DFT results

| crystal | symmetry | system | method | remark | static dielectric constant |
|---|---|---|---|---|---|
| NaScPb2O6 | R3 | - | r2SCAN | - | 15.2 |
| layered hexagonal MgMoN$_{2}$ | - | -1% uniaxial strain along [0001] | PBEsol | - | 15.4 |
| K$_{2}$SSbScTe$_{3}$ | Pm | -1.2% uniaxial strain along [001] | PBEsol | - | 21.6 |
| AsAu$_{2}$O$_{8}$P | C2 | +3.6% uniaxial strain along [010], other dimensions held | PBEsol | - | 6.0 |
| HfMg$_{2}$OS$_{3}$ | Cm | - | r2SCAN+D3(BJ) | - | 12.0 |
| BiLiO$_{6}$Ti$_{2}$ | P4mm | - | PBEsol | - | 47.3 |
| AlGa$_{6}$O$_{12}$Sc | R$\bar{3}$ | - | r2SCAN+D3(BJ)-ATM | - | 20.3 |
| Li$_{3}$PSe$_{3}$Te | Cm | -0.75% biaxial strain in the (100) plane | PBEsol | - | 9.9 |
| Zn5S4Te | I-4m2 | - | LDA | doubtful | 9.7 |
| AgF$_{2}$Na | P2$_{1}$/m | +1% uniaxial strain along [100] | r2SCAN | - | 8.7 |
| Pb$_{2}$S$_{3}$Sr | Immm | - | PBEsol | - | 53.5 |
| Be$_{2}$S$_{2}$Se$_{3}$TeZn$_{4}$ | C2 | - | PBEsol | - | 9.8 |